DFT results

Formula	Space group	Case	Method	Remark	Result	measured
TlY3	Pm-3m	+1.5% biaxial strain in (111), no Poisson relaxation	r2SCAN meta-GGA	-	mean distance to the nearest neighbour 3.452 Å; shortest distance from Y to its first shell of neighbours 3.452 Å; longest distance from Y to its first shell of neighbours 3.486 Å	-
Ti5TeS3	Cm	-	PET-MAD-S 1.6 (machine-learned potential)	-	energy of formation -1.28 eV/atom	-
Cd2SnPb3S6	P-3m1	-	r2SCAN meta-GGA	-	volume 24.1 Å³/atom	-
Co2TiZr	Fm-3m	-	PET-OMat-S (machine-learned potential)	without LO-TO splitting	top optical phonon 229 cm-1	-
VMnInF6	P-31c	-	PBEsol+U	-	net moment 0.78 μB/atom	-
BaAg2Ga3	P6/mmm	-	r2SCAN+SOC	doubtful	density of states within about 0.2 eV of the Fermi level 0.384 states/eV per atom	-
Hf3ZrO8	I-42m	-2% biaxial strain in the (001) plane	LAK	doubtful	hole mass (harmonic mean over directions) 1.259 m_e	-
Li5HF4	R-3m	+4.5% isotropic strain within the (0001) plane	DFT-LDA	-	hole mass (harmonic mean over directions) 1.579 m_e; energy relative to the unstrained cell 15.22 meV/atom; mean in-plane stress, positive in tension 6.544 GPa	-
orthorhombic perovskite TiBaO3	-	+4.5% shear, axes [010] and [100]	HSE06+BSE	-	binding energy of the lowest direct exciton 0.434 eV; energy of the lowest bright exciton 3.821 eV; refractive index at 589 nm with excitons 2.381	unstrained TiBaO3 (orthorhombic, Amm2): refractive index = 2.395 (at 589 nm, least principal value)
tetragonal tungsten bronze Nb5LaK2O15	P4/mbm	-3.6% biaxial strain in (001), no Poisson relaxation	HSE06 hybrid DFT	-	calculated smallest direct gap 3.669 eV; hole mass (harmonic mean over directions) 2.190 m_e	-
Sn2NbS5Se	P3m1	-2.25% uniaxial strain parallel to [11-20]	r2SCAN+rVV10	-	volume 22.0 Å³/atom	-
Al3Fe4Mn	P4/mmm	-	DFT-LDA	doubtful	volume 10.8 Å³/atom	-
ZrSc2SrO6	P4/mmm	-	SevenNet-0 (machine-learned potential)	-	lowest optical phonon at the zone centre (negative if imaginary) -298.0 cm⁻¹	-
Pd2CoFe3	C2/m	-	EAM (force field)	-	shear modulus (Hill average) 50.43 GPa; Young's modulus (Hill average) 137.3 GPa; Poisson's ratio (Hill average) 0.361; longitudinal speed of sound in a polycrystal 4.941 km/s; transverse speed of sound in a polycrystal 2.304 km/s; elastic Debye temperature 330.2 K	-
PtRu5Nb4	C2/m	-	r2SCAN meta-GGA	-	elastic Debye temperature 393.1 K	-
Al4Cu3Co	Cmmm	-	vdW-DF2	-	density of states within about 0.2 eV of the Fermi level 0.276 states/eV per atom	-